Computed values

F-terminated α-cristobalite SiO2(101) (4.9 F/nm²), C atom (bonded to H and 2 C; one of 3 alike) of intact adsorbed pyridine, coverage 0.61 per nm² by PBEsol ΔSCF on r2SCAN+rVV10 geometries (remark: not checked against measurements) => C 1s core-level shift relative to C bonded to H and 2 C in gas-phase pyridine, averaged over 3 such atoms 0.83 eV
bare β-Si3N4 (0001) surface, C atom (bonded to 3 H and C; 2.0 Å above the adsorbate-free surface's top heavy atom; one of 7 alike) of intact adsorbed Ti(OiPr)4, coverage 0.67 per nm² by r2SCAN ΔSCF on r2SCAN+rVV10 geometries (remark: not checked against measurements; the surface is metastable, as it has a lower form) => core-level C 1s binding-energy shift (relative to C bonded to 3 H and C in gaseous Ti(OiPr)4) 0.37 eV, initial-state part of the C 1s shift (relative to C bonded to 3 H and C in gaseous Ti(OiPr)4) 1.68 eV, final-state (screening) part of the C 1s shift (relative to C bonded to 3 H and C in gaseous Ti(OiPr)4) -1.31 eV
hydroxylated monoclinic HfO2(-111), with 2.3 terminal OH, 2.3 bridging OH and 2.3 H2O per nm², C atom (bonded to 3 H and C; one of 2 alike) of intact adsorbed iPrOH, coverage 0.76 per nm² by r2SCAN ΔSCF on r2SCAN+rVV10 geometries (remark: not checked against measurements) => C 1s core-level shift (CLS) relative to C bonded to 3 H and C in gas-phase iPrOH, averaged over 2 such atoms -0.43 eV, initial-state part of the C 1s shift (relative to C bonded to 3 H and C in gaseous iPrOH, a mean over 2 such atoms) 0.69 eV, final-state (screening) part of the C 1s shift (relative to C bonded to 3 H and C in gaseous iPrOH, a mean over 2 such atoms) -1.12 eV
clean m-ZrO2(-111), C atom (in C3H7O; bonded to 3 H and C; one of 2 alike) of reacted Ti(OiPr)4 (split into C9H21O3Ti (on O and Zr) and C3H7O (on Zr)), coverage 0.56 per nm² by HSE06 ΔSCF on r2SCAN+rVV10 geometries (remark: not checked against measurements; other products may be lower) => core-level C 1s binding-energy shift (relative to C bonded to 3 H and C in gaseous Ti(OiPr)4) -0.73 eV
hydroxylated wurtzite ZnO(0001), with 5.6 bridging OH per nm², C atom (in C4H10In; bonded to 3 H and C; one of 2 alike) of the adsorbed product of the step O-H* + InEt3 → O-InEt2* + C2H6, coverage 0.92 per nm² by r2SCAN ΔSCF on r2SCAN+rVV10 geometries (remark: not checked against measurements; the slab has an unscreened polarization field; the product may have lower forms) => core-level C 1s binding-energy shift (relative to C bonded to 3 H and C in gaseous InEt3) -2.09 eV, initial-state part of the C 1s shift (relative to C bonded to 3 H and C in gaseous InEt3) -0.77 eV, final-state (screening) part of the C 1s shift (relative to C bonded to 3 H and C in gaseous InEt3) -1.32 eV
Ru(0001), with a quarter layer of O in hcp hollows (2×2), C atom (bonded to 3 H and N; one of 8 alike) of intact adsorbed Hf(NMe2)4, coverage 0.99 per nm² by r2SCAN ΔSCF on r2SCAN+rVV10 geometries (remark: not checked against measurements) => core-level C 1s binding-energy shift (relative to C bonded to 3 H and N in gaseous Hf(NMe2)4, a mean over 8 such atoms, after adding the adsorbate-free surface's work function) -0.73 eV, initial-state part of the C 1s shift (relative to C bonded to 3 H and N in gaseous Hf(NMe2)4, a mean over 8 such atoms, after adding the adsorbate-free surface's work function) 1.06 eV, final-state (screening) part of the C 1s shift (relative to C bonded to 3 H and N in gaseous Hf(NMe2)4, a mean over 8 such atoms, after adding the adsorbate-free surface's work function) -1.79 eV